Calculated properties

[HSE06] wurtzite BeS: lattice constant a = 3.423 Å, unit-cell edge length c = 5.640 Å, D_calc = 2.383 g/cm³, average nearest-neighbour interatomic distance = 2.100 Å, average nearest-neighbor distance around S (CN = 4) = 2.103 Å; vs lab value: BeS (ZnS type, F-43m): density = 2.36 g/cm³